DFT results

tetragonal CdMoO₆Te (P-42₁m, no. 113); DFT-LDA; conduction-band effective mass: 1.56 m0
Sc3BiS2Se2Te2, sheet; DFT (PBEsol); conduction-band effective mass: 0.46 m0